Computed values

Formula & Space group & Theory & Result \\
\hline
Cu₈Bi & Pmma & DFT (r2SCAN) & volume 13.5 A^3/atom \\
Hf₂WO₇ & P2₁/c & r2SCAN+rVV10 & ΔE_f -3.23 eV/atom \\
TiSe5 & Cmcm & rev-vdW-DF2 & volume 24.2 A^3/atom \\
CoNi2Ge2 & C2/m & DFT (r2SCAN) & volume 12.8 A^3/atom \\